Simulation summary

* otherwise H-passivated Si(001)-2×1 surface with rebonded SB steps, reaction GeH3SiH3(g) → GeH3* + SiH3* (dissociative adsorption) at two neighbouring rebonded atoms at a step's foot (bare Si and bare Si), periodic surface cell, 4.73 nm²: rev-vdW-DF2//r2SCAN+rVV10 (remark: not checked against measurements) adsorption energy before reaction (negative if bound) -0.67 eV, reaction energy (from the separated reactants to the product, at the best site found) -2.74 eV
* amorphous SiO2 with 4.1 OH/nm², reaction (O)2HfCl2* + H2O → (O)2HfCl(OH)* + HCl (co-reactant's ligand exchange; following O-H* + HfCl4 → O-HfCl3* + HCl and then O-H* + O-HfCl3* → (O)2HfCl2* + HCl; the grafted Hf is bonded to two O and one OH of the surface), periodic surface cell, 1.45 nm²: ωB97M-V//r2SCAN+rVV10 (remark: not checked against measurements; one patch of a glass that a learned potential made) adsorption energy before reaction (negative if bound) -1.11 eV, reaction energy (from the separated reactants to the separated products) 0.36 eV, reaction energy (from the separated reactants to the separated products, at the best site found) 0.25 eV, reaction energy (from the separated reactants to the adsorbed products, before desorption) -0.10 eV, desorption energy of the gaseous product 0.46 eV
* Cl-covered Si(001)-2×1, with one Ge atom just under the site, reaction H2(g) + Cl* → H* + HCl(g) (exchange with a surface group; the two bonds swap partners) at a surface Si atom, 2.36 nm² cell: r2SCAN+rVV10 (remark: not checked against measurements) adsorption energy before reaction (negative if bound) -0.03 eV, reaction energy (from the separated reactants to the separated products) 0.79 eV, reaction energy (from the separated reactants to the adsorbed products, before desorption) 0.65 eV, desorption energy of the gaseous product 0.14 eV